First-principles data

[DFT-PBEsol] Sn2Mg5 [C2/c, #15], neutral Sn-site vacancy, supercell of 28 atoms: DOS within ~0.4 eV of EF = 0.381 states/eV per atom
[DFT-r2SCAN] ZnCuBa2 [P63/mmc, #194], Fe substitutional on Cu, substituted fraction x = 1/8: DOS within ~0.4 eV of EF = 0.801 states/eV per atom, largest atomic spin magnetic moment = 2.960 Bohr magnetons